Crystal & Symmetry & Case & Theory & Remark & Result \\
\hline
Sr4PbS5 & I4/mmm & (100) surface, 4.2 Å film & HSE06 & - & surface energy 0.6 J/m² \\
W2Mo4C5Si & P3m1 & Sb substituting for Si, 1 in 4 & rev-vdW-DF2 & doubtful: it includes the strain energy of another functional's geometry & substitution energy 3.0 eV \\
ordered Ga$_{0.875}$Al$_{0.125}$P$_{0.875}$As$_{0.125}$ & Cm, no. 8 & neutral phosphorus vacancy (V$_{\mathrm{P}}$) (site 5 of 7), 32-atom cell & r2SCAN & - & mean outward shift of the defect site's first shell of neighbours -0.120 Å; largest shift of a host atom 0.468 Å \\
Sr6Ga5N & R-3c & - & LDA & - & density of states within about 0.4 eV of the Fermi level 0.435 states/eV per atom \\
PdAuAgIn & I-4m2 & - & r2SCAN & - & energy of formation -0.3 eV per atom \\
Pd$_6$SnBi$_2$ & Cm, no. 8 & germanium at the tin position (Ge$_{\mathrm{Sn}}$), 1 in 4 & BEEF-vdW & doubtful: it includes the strain energy of another functional's geometry & substitution energy 0.7 eV \\
Hf2Zr3C2N3 & Cm & neutral Zr-on-Hf antisite (next to 6 N), 30-atom cell, from the pure elements & r2SCAN & - & defect formation energy -0.1 eV \\
Nb$_2$V$_3$Fe & P6$_3$/mmc, no. 194 & (10$\bar{1}$0) facet, 4.3 Å film & r2SCAN+rVV10 & - & density of states within about 0.2 eV of the Fermi level 1.083 states/eV per atom \\
Sc$_3$As$_2$Te & P6$_3$/mmc, no. 194 & phosphorus at the tellurium position (P$_{\mathrm{Te}}$), 1 in 8 & HSE06 & doubtful: it includes the strain energy of another functional's geometry & substitution energy -0.1 eV \\
CdHg$_2$Te$_3$ & F222, no. 22 & (110) facet, 7.5 Å film & LDA & - & work function 4.9 eV \\
Ba$_2$Zn$_3$Ga$_4$Sn & P$\bar{4}$m2, no. 115 & neutral interstitial barium (Ba$_{\mathrm{i}}$), 30-atom cell & r2SCAN+SOC & - & density of states within about 0.4 eV of the Fermi level 0.277 states/eV per atom \\
CrRu$_5$ & Cm, no. 8 & (010) facet, 8.0 Å film & HSE06 & - & computed band gap 0.0 eV \\
MnCo$_2$Bi$_3$S$_6$ & C2/m, no. 12 & - & PET-OMat-S (machine-learned potential) & - & bulk modulus 79 GPa \\
Cs2NaWF6 & Fm-3m & neutral Na interstitial, 30-atom cell & r2SCAN+D3(BJ) & doubtful: the average over energy may be far from the value at the Fermi level itself, and can even change the other way & density of states within about 0.4 eV of the Fermi level 0.733 states/eV per atom \\
In$_3$Al$_4$P$_2$As$_5$ & Cm, no. 8 & - & r2SCAN & - & transverse speed of sound in a polycrystal 3.004 km/s; elastic Debye temperature 343.2 K \\
BaIr$_2$Sn$_2$ & Fddd, no. 70 & (010) facet, 11.5 Å film & r2SCAN & - & density of states within about 0.2 eV of the Fermi level 0.468 states/eV per atom \\